r2SCAN, with independent particles gives Pd₄Mn (space group I4/m, No. 87) a film's extinction coefficient k at 193 nm of 1.62, a film's refractive index n at 193 nm of 0.95 and a thickness for an optical density of 3 at 193 nm of 70 nm.
r2SCAN, with independent particles predicts that NiEr₂Ge (space group P2₁/m, No. 11) has a film's extinction coefficient k at 193 nm of 2.05, a film's refractive index n at 193 nm of 1.76 and a thickness for an optical density of 3 at 193 nm of 52 nm.
r2SCAN, with independent particles predicts that FeMnSi₂ (space group P2₁, No. 4) has a film's extinction coefficient k at 193 nm of 2.36, a film's refractive index n at 193 nm of 3.03 and a thickness for an optical density of 3 at 193 nm of 42 nm.
r2SCAN, with independent particles predicts that RbAu3Ga2 (space group Pnma) has a film's extinction coefficient k at 193 nm of 1.35 and a film's refractive index n at 193 nm of 1.17.
r2SCAN+rVV10 with the gap of HSE06, with independent particles gives Bi₃Mg₄Rb (space group P4/mmm, No. 123) a film's extinction coefficient k at 193 nm of 1.96 and a film's refractive index n at 193 nm of 0.76.
r2SCAN with the gap of HSE06, with independent particles predicts that TiHf₃Sr₄O₁₂ (space group P1̄, No. 2) has a film's extinction coefficient k at 193 nm of 0.23 and a film's refractive index n at 193 nm of 2.15.
r2SCAN+rVV10 with the gap of HSE06, with independent particles gives half-Heusler ScNiSb (space group F-43m) a film's extinction coefficient k at 193 nm of 2.33 and a film's refractive index n at 193 nm of 1.50.
r2SCAN+rVV10, with independent particles gives BiSn₂Ba₂ (space group P4/mbm, No. 127) a film's extinction coefficient k at 193 nm of 1.81 and a film's refractive index n at 193 nm of 0.98.
r2SCAN, with independent particles predicts that Ni₂Co₂MgY (space group Imm2, No. 44) has a film's extinction coefficient k at 193 nm of 2.11 and a film's refractive index n at 193 nm of 0.93.
r2SCAN, with independent particles predicts that MgPtSn2 (space group Cmcm) has a film's extinction coefficient k at 193 nm of 2.15 and a film's refractive index n at 193 nm of 1.11.
r2SCAN+rVV10, with independent particles predicts that Ta₃Te₂ (space group I4/mmm, No. 139) has a film's extinction coefficient k at 193 nm of 2.69 and a film's refractive index n at 193 nm of 1.63.
r2SCAN, with independent particles predicts that Cu₇Pd (space group Fm3̄m, No. 225) has a film's extinction coefficient k at 193 nm of 1.65, a film's refractive index n at 193 nm of 1.10 and a thickness for an optical density of 3 at 193 nm of 68 nm.
r2SCAN+U with the gap of HSE06, with independent particles gives MnNiCuO₄ (space group P4₁22, No. 91) a film's extinction coefficient k at 193 nm of 1.41 and a film's refractive index n at 193 nm of 1.99.
r2SCAN, with independent particles gives Pd₂GdBaP₂ (space group P6₃/mmc, No. 194) a film's extinction coefficient k at 193 nm of 1.50, a film's refractive index n at 193 nm of 1.68 and a thickness for an optical density of 3 at 193 nm of 72 nm.
r2SCAN+rVV10, with independent particles predicts that Mn₅Ge₃ (space group P6₃/mcm, No. 193) has a film's extinction coefficient k at 193 nm of 2.13, a film's refractive index n at 193 nm of 2.05 and a thickness for an optical density of 3 at 193 nm of 49 nm.
r2SCAN+rVV10 with the gap of HSE06, with independent particles predicts that AlBa₃Sb₃ (space group Cmce, No. 64) has a film's extinction coefficient k at 193 nm of 1.98 and a film's refractive index n at 193 nm of 1.11.
r2SCAN+U with the gap of HSE06, with independent particles predicts that VSiO₃ (space group C2/c, No. 15) has a film's extinction coefficient k at 193 nm of 0.13 and a film's refractive index n at 193 nm of 1.77.
r2SCAN, with independent particles predicts that B2 FeSi has a film's extinction coefficient k at 193 nm of 1.89, a film's refractive index n at 193 nm of 3.32 and a thickness for an optical density of 3 at 193 nm of 52 nm.
r2SCAN, with independent particles gives La2CoIrO6 (space group P21/c) a film's extinction coefficient k at 193 nm of 0.94, a film's refractive index n at 193 nm of 2.45 and a thickness for an optical density of 3 at 193 nm of 110 nm.
r2SCAN+U with the gap of HSE06, with independent particles gives double perovskite MoNiBa₂O₆ a film's extinction coefficient k at 193 nm of 0.35 and a film's refractive index n at 193 nm of 1.36.
r2SCAN, with independent particles predicts that Ni9In3H2 (space group P-3m1) has a film's extinction coefficient k at 193 nm of 1.66 and a film's refractive index n at 193 nm of 1.91.
r2SCAN, with independent particles gives Pd₈Fe₃ (space group C2/m, No. 12) a film's extinction coefficient k at 193 nm of 1.63, a film's refractive index n at 193 nm of 0.97 and a thickness for an optical density of 3 at 193 nm of 69 nm.
r2SCAN with the gap of HSE06, with independent particles predicts that Bi2O2Te (space group I4/mmm) has a film's extinction coefficient k at 193 nm of 2.06 and a film's refractive index n at 193 nm of 1.27.
r2SCAN, with independent particles gives Bi₄Ba₁₀O₃ (space group I4/mmm, No. 139) a film's extinction coefficient k at 193 nm of 1.41, a film's refractive index n at 193 nm of 1.06 and a thickness for an optical density of 3 at 193 nm of 80 nm.